First-principles data

Within MACE-MPA-0 (machine-learned potential), CoZnGe (space group Amm2) is found to have an E$_{form}$ of -0.12 eV/atom. Within GGA-PBEsol, GeIr$_{2}$NbSiTi (space group P3m1) (1:1 superlattice) (remark: doubtful: the cells may differ in a second way, such as a distortion that only some of them made, so their differences needn't come from the stated change) is found to have an E$_{form}$ of -0.77 eV/atom. Within HSE, Si2Ge2N4SO (space group Cm) (2 + 2 superlattice) is found to have an E$_{form}$ of -0.90 eV/atom. Within SOGGA11, BiLu$_{2}$Sb (space group R$\bar{3}$m) (remark: doubtful: it includes the strain energy of another functional's geometry) is found to have an E$_{form}$ of -1.15 eV/atom. Within r²SCAN, RbScSe$_{2}$ (space group R3m) is found to have an E$_{form}$ of -1.85 eV/atom. Within vdW-DF2, As$_{2}$Fe$_{3}$HfTi (space group R3m) (2:2 superlattice) (remark: doubtful: it includes the strain energy of another functional's geometry) is found to have an E$_{form}$ of -0.17 eV/atom. Within GGA-PBEsol, TaNbCo3Ru (space group P2/m) (1 + 1 superlattice) is found to have an E$_{form}$ of -0.19 eV/atom. Within optB88-vdW, CuAl2-type dimolybdenum boride (remark: doubtful: it includes the strain energy of another functional's geometry) is found to have an E$_{form}$ of -0.29 eV/atom. In experiments on Mo2B (I4/mcm), the formation enthalpy is -25.5 kcal/mol, or -0.369 eV/atom (298 K). ZrTa2NiSi4 (space group Pm) was studied in r²SCAN, where its E$_{form}$ equals -0.45 eV/atom. Within r²SCAN, strontium peroxide (space group C2/c) is found to have an E$_{form}$ of -2.14 eV/atom. Experimentally, SrO2 (I4/mmm) has a formation enthalpy of -633.4 kJ/mol (298 K). ordered PbSi$_{2.5}$Ge$_{2.5}$ (space group Pm) (1:1 superlattice) was studied in GGA-PBEsol, where its E$_{form}$ equals 0.18 eV/atom. CdSb$_{2}$Zn$_{2}$ (space group P$\bar{3}$m1) was studied in GGA-PBEsol, where its E$_{form}$ equals 0.04 eV/atom. An ultrathin sheet of Mn$_{2}$SSe$_{2}$ was studied in rVV10, where its E$_{form}$ equals -0.39 eV/atom. Within GGA-PBEsol, CsRbAg2Cd2Se4 (space group P-4m2) (1 + 1 superlattice) is found to have an E$_{form}$ of -0.67 eV/atom. Within r2SCAN+D3(BJ), rock-salt GaTe (space group Fm-3m) is found to have an E$_{form}$ of -0.26 eV/atom. Measurements on GaTe (C2/m) find a formation enthalpy of -78 kJ/mol, or -0.40421 eV/atom (298 K, calorimetry). Within LDA, AgCuInSc (space group F$\bar{4}$3m) is found to have an E$_{form}$ of -0.36 eV/atom.